{"compound": "bare (110) face of Mo", "system": "one impact of a neutral 35 eV Ar atom, incident along the normal, aimed at a point 0.1 Å from the highest Mo atom, on a line that passes 0.10 Å from Mo at the top and 1.47 Å from Mo 2.1 Å below the top, slab at 0 K", "method": "r2SCAN molecular dynamics", "remark": "one trajectory, not a mean", "kinetic energy of the reflected argon atom [eV]": 8.59, "kinetic energy of reflected argon normalised to its impact energy (E/E0) [%]": 24.5, "θf (scattered Ar, from normal) [degrees]": 12, "Ar scattering angle on reflection (0 = undeflected) [degrees]": 168}
{"compound": "reorganized amorphous Si3N4 network with fluorine and NH present", "system": "one impact of a neutral 50 eV Ar atom, incident at 30° from the normal, on a line that passes 1.59 Å from H 1.0 Å below the top and 1.66 Å from N 1.8 Å below the top, slab at 0 K", "method": "PBEsol molecular dynamics", "remark": "not checked against measurements; one trajectory, not a mean; a learned potential made the glass", "kinetic energy of the reflected argon atom [eV]": 2.13, "kinetic energy of reflected argon normalised to its impact energy (E/E0) [%]": 4.3}
{"compound": "AlN(0001), with NH2 on three in four of the top Al atoms and NH3 on the rest", "system": "one impact of a neutral 50 eV Ar atom, incident along the normal, on a line that passes 0.88 Å from H 0.5 Å above the top and 0.77 Å from H 0.3 Å above the top, slab at 0 K", "method": "r2SCAN molecular dynamics", "remark": "not checked against measurements; one trajectory, not a mean", "kinetic energy of the reflected argon atom [eV]": 4.00, "kinetic energy of reflected argon normalised to its impact energy (E/E0) [%]": 8.0, "θf (scattered Ar, from normal) [degrees]": 9, "Ar scattering angle on reflection (0 = undeflected) [degrees]": 171}
{"compound": "rearranged form of amorphous Al2O3 with F", "system": "one impact of a neutral 35 eV Ar atom, incident along the normal, on a line that passes 1.32 Å from F 0.7 Å above the top and 1.45 Å from Al 0.5 Å below the top, slab at 0 K", "method": "r2SCAN molecular dynamics", "remark": "not checked against measurements; one trajectory, not a mean; a learned potential made the glass", "kinetic energy of the reflected argon atom [eV]": 3.12, "kinetic energy of reflected argon normalised to its impact energy (E/E0) [%]": 8.9, "θf (scattered Ar, from normal) [degrees]": 7, "Ar scattering angle on reflection (0 = undeflected) [degrees]": 173}
{"compound": "monolayer WSe2", "system": "one impact of a neutral 15 eV Ar atom, incident along the normal, aimed at a point 0.1 Å from the highest atom, which is Se, on a line that passes 0.10 Å from Se at the top and 1.81 Å from W 1.7 Å below the top, slab at 0 K", "method": "r2SCAN molecular dynamics", "remark": "not checked against measurements; one trajectory, not a mean", "kinetic energy of the reflected argon atom [eV]": 2.54, "kinetic energy of reflected argon normalised to its impact energy (E/E0) [%]": 17.0, "θf (scattered Ar, from normal) [degrees]": 14, "Ar scattering angle on reflection (0 = undeflected) [degrees]": 166}
{"compound": "clean (100) surface of Si0.5Ge0.5 with a p(2×2) arrangement of buckled dimers", "system": "one impact of a neutral 35 eV Ar atom, incident along the normal, on a line that passes 0.80 Å from Ge at the top and 1.81 Å from Ge 1.5 Å below the top, slab at 0 K", "method": "r2SCAN molecular dynamics", "remark": "not checked against measurements; one trajectory, not a mean", "kinetic energy of the reflected argon atom [eV]": 3.64, "kinetic energy of reflected argon normalised to its impact energy (E/E0) [%]": 10.4, "θf (scattered Ar, from normal) [degrees]": 18, "Ar scattering angle on reflection (0 = undeflected) [degrees]": 162}